DFT results

formula  symmetry  system  functional  remark  result
gas-phase reaction ZnCpMe → ZnMe + Cp  -  -  a collision-limit estimate on PBE0-D3(BJ)  not checked against measurements  maximum possible log10 k∞ at 200 °C, k∞ in s⁻¹ -12.5; maximum possible log10 k∞ at 300 °C, k∞ in s⁻¹ -6.9; maximum possible log10 k∞ at 400 °C, k∞ in s⁻¹ -2.9
Si(100)-(2×1) surface with all dimers doubly occupied by H (one per dimer atom)  -  one impact of a neutral 25 eV Ar atom, incident along the normal, on a line that passes 0.35 Å from H 1.4 Å above the top and 0.28 Å from Si at the top, slab at 0 K, at the moment of the greatest force on the projectile  r2SCAN molecular dynamics  one trajectory, not a mean  F$_{net}$ on the projectile 26.5 eV/Å; instantaneous distance of the projectile from the nearest silicon atom 1.61 angstrom; depth of the incident particle beneath the highest host atom (negative when above) -1.18 angstrom; E$_{kin}$ of the projectile 7.36 eV
P42/nmc-phase HfO$_2$ whose cation sites are 6.25% Ca and whose O sites are 3.12% vacant, the vacancies compensating the dopant  -  polar-phase (111) in-plane lattice, ε$_∥$ = 0%, this phase in its lowest-energy epitaxial orientation, single quasirandom Hf$_{30}$Ca$_2$O$_{62}$ supercell  LDA  not checked against measurements; the tetragonal cell is distorted, and is tetragonal only on average  shortest cell edge in the pseudocubic setting 5.046 angstrom; intermediate pseudocubic lattice parameter 5.066 angstrom; longest pseudocubic lattice constant 5.095 angstrom
amorphous In-Ga-Zn oxide (In:Ga:Zn = 2:3:1)  -  Ga atom (neighbours O at 1.82, 1.84 and 1.87 Å; nearest metal Zn at 3.10 Å; 1.91 Å from the defect) with the most spin in its sphere at an O vacancy (charge +1; the missing O was bonded to 2 In and 2 Ga; nearest metals Ga at 1.9 Å, In at 2.3 Å, Ga at 2.5 Å, In at 2.8 Å and In at 3.6 Å)  r2SCAN  a learned potential made the glass; it may ionize in a larger cell; this form is never the stable one in HSE06  l = 0 component of the spin population in the atom's PAW augmentation sphere 0.091 electrons; n$_p$↑ − n$_p$↓ within the atomic PAW sphere 0.100 electrons; d spin density integrated over the atom's PAW sphere 0.005 electrons
electron-impact fragmentation of GaHCl gas into the cation GaCl⁺ and the atomic anion H⁻  -  -  r2SCAN-D4//ωB97X-D3(BJ)  not checked against measurements  reaction threshold energy from thermochemistry at 0 K 10.27 eV
aqueous oxidation of the Si-As bond of SiH2(OH)-AsH2 (a cluster model of arsenic-doped silicon) by H2O2  -  microsolvated by 3 additional H2O, etchant at 1 M, multistep oxidative route, not the lowest identified  ωB97M-V/SMD//B3LYP-D4  this method missed its lab check; probably too high, as this functional overestimates saddles with a long O-O bond  overall free-energy barrier ΔG‡ (25 °C, largest climb from the reactants or any earlier minimum) 125.5 kJ mol⁻¹
C54 TiSi2(001) / one sheet of graphene / bcc Mo(110) junction  -  listed from the bottom up, matched at 7:28:21 surface cells, strained by up to 2.9%, each crystal's close-packed rows turned from the last one's by 7° then 4°, with a the shortest axis and c the longest, taking the sheet's zigzag rows  PBEsol + Landauer transport  the same calculation in r2SCAN missed its lab check on sharp joins of pure metals; an idealized interface  specific resistance 4.30 fΩ m²; mean probability of reflection for electrons arriving from the underlying TiSi$_2$ 66.1 %; average probability that an electron coming from the upper Mo is reflected 85.7 %; ballistic Landauer conductance per unit area 0.1763 ×10¹⁵ S/m²
Be$_2$Nb$_3$  P4/mbm, No. 127  r²SCAN geometry  HSE06  -  Sharvin conductance per unit area through the (001) plane 0.860 ×10¹⁵ S/m²; Sharvin conductance per unit area through the (100) plane 0.706 ×10¹⁵ S/m²; Sharvin conductance per unit area through the (110) plane 0.646 ×10¹⁵ S/m²; Sharvin conductance per unit area through the (101) plane 0.844 ×10¹⁵ S/m²; Sharvin conductance per unit area through the (111) plane 0.821 ×10¹⁵ S/m²
anatase TiO2  I41/amd  interstitial F, in the lowest form on its migration path  PBEsol  a rival form or path lies close; not checked against measurements  trace of the relaxation volume tensor for q = +1, E$_F$ at the VBM 5.3 Å3; defect relaxation volume in charge state +1 at E$_F$ = E$_{CBM}$ 4.1 Å3
InGaZnO$_4$ in a low-density amorphous state at 5.24 g/cm³  -  O atom (neighbours Ga at 1.91 Å (which has 4 O), Zn at 1.97 Å (4 O), Zn at 2.04 Å (4 O), In at 2.32 Å (4 O); 3.29 Å from the defect) at an O vacancy holding one H (charge 0; as H on metal; the missing O was bonded to 1 In, 1 Ga and 1 Zn; nearest metals Zn at 2.1 Å, Ga at 2.2 Å, In at 2.3 Å, Zn at 2.8 Å and In at 3.0 Å)  r2SCAN  not checked against measurements; a learned potential made the glass; this form is never the stable one in HSE06  ¹⁷O isotropic hyperfine coupling constant -115 MHz; ¹⁷O hyperfine tensor eigenvalue closest to zero -103 MHz; ¹⁷O hyperfine tensor eigenvalue of second-largest magnitude -103 MHz; ¹⁷O HFC tensor principal value of greatest magnitude -138 MHz
clean Si(001)-(2×1) with one As atom in the nearest equivalent top-layer site not bonded to the reaction site  -  reaction PH3(g) → PH2* + H* (dissociative adsorption) at the two atoms of one dimer (bare Si and bare Si), A = 2.36 nm² per surface cell  r2SCAN+rVV10  -  zero-point vibrational contribution to the energy of the activated complex, relative to the separated reactants 0.00 eV; zero-point vibrational contribution to the energy of reaction, with the separated reactants as the zero of energy and the product as the final state 0.06 eV
freestanding (011)-oriented HfO$_2$ thin film 8 cation layers thick, cut from the ferroelectric orthorhombic Pca2_1 phase  -  P ∥ c, OH⁻(ads) on the P+ face and H⁺(ads) on the P− face, 1 of each per 37 Å² cell  one-shot HSE06 on r2SCAN+rVV10 orbitals and geometries  this method missed its lab check; sensitive to the arrangement of H; the k-mesh can miss a band edge  IE from the bulk valence band edge (P⁺ face) 8.25 eV; bulk-referenced ionization potential of the negatively polarized surface 6.93 eV
SiGe:C (F-43m, N_C = 8.7×10²⁰ cm⁻³, 3.7% of Ge sites)  -  ordered alloy, periodic dopants in charge state q = 0, undoped lattice parameters from r2SCAN, w/o SOC  HSE06 on r2SCAN geometries  not checked against measurements  relative conduction band velocity at E$_F$ assuming one electron per dopant (doped over undoped, with the dopant-array band-folding correction) 0.97; unfolded conduction-band spectral weight at the Fermi level expected for one electron per dopant 90 %; carbon admixture in the conduction band at the level reached if each dopant gave one electron 2.5 %; fraction of the conduction band on the replaced host atom prior to doping, at the filling level for one electron per dopant 2.0 %
clean Ge(001)-(2×1)  -  reaction SiH3CH3(g) → SiH2CH3* + H* (dissociative adsorption; SiH2CH3 goes to the Ga atom and H to the Ge atom) at the two atoms of one dimer (bare Ge and bare Ga), A = 2.56 nm² per surface cell  rev-vdW-DF2//r2SCAN+rVV10  not checked against measurements  ΔE$_{ads}$ before reaction (negative if bound) -0.37 eV; ΔE$_{rxn}$ from the separated reactants to the product, at the most favourable site found -0.77 eV
interstitial H near the interfaces of Hf$_{0.5}$Zr$_{0.5}$O$_2$ on an interfacial SiO$_2$ layer on Si(001)  -  1.4 Å into the amorphous Hf0.5Zr0.5O2 from interface 3, the second interface of SiO2 with Hf0.5Zr0.5O2, bonded to 1 O at charge +1, bonded to 1 Hf + 1 Zr at charge -1  HSE06  one site in one model; shallow levels aren't counted  charge state of lowest formation energy with E$_F$ at the silicon valence band edge 1 e; stable defect charge at the n-type limit of the Si gap (E$_F$ = E$_{CBM}$) -1 e
a-InGaZnO (In:Ga:Zn = 2:2:1)  -  98 O atoms, pristine structure from quench run 5  r2SCAN  not checked against measurements; a learned potential made the glass  mean initial-state ΔE$_B$(O 1s) for the 3 sites with 1 In + 3 Ga coordination (zero at the mean of all O sites) 0.18 eV; avg. O 1s ΔBE vs. overall mean (initial state, 8 sites bonded to 1 In + 1 Ga + 1 Zn) -0.31 eV; avg. O 1s ΔBE vs. overall mean (initial state, 5 sites bonded to 1 In + 1 Ga + 2 Zn) 0.37 eV